Crystal	Case	Method	Remark	Result
interstitial H near the interfaces of the HfO2/SiO2/Si(001) structure	amorphous SiO2 side, 1.3 Å from Si/SiO2 interface 1 at the upper Si(001) face, +1 charge state bonded to 1 Si, -1 state to 1 Si	r²SCAN	one site in one model; its rebonding leaves an atom further out short of a bond; not converged with the cell's size; the same calculation in HSE06 missed its lab check	thermodynamic transition level ε(+1/-1) relative to the Si valence band maximum 0.07 eV
O vacancy near the interface of SiO2-on-Si(001) (structure model 3)	depth in a-SiO2 = 5.6 Å, relative to interface 1	TASK	one site in one model; one charge is only metastable; includes a wider rearrangement of the stack; the same calculation in HSE06 missed its lab check	thermodynamic transition level ε(+2/+1) relative to the Si valence band maximum 1.13 eV; thermodynamic transition level ε(+2/0) relative to the Si valence band maximum -0.80 eV; thermodynamic transition level ε(+1/0) relative to the Si valence band maximum -2.72 eV